Computed values

Formula  Method  Remark  W SIA migration energy along [33-1] [eV]
W self-diffusion along the Σ19 (116)[1-10] symmetric tilt grain boundary in bcc W  r2SCAN  this method missed its lab check; may depend on the cell's width  2.93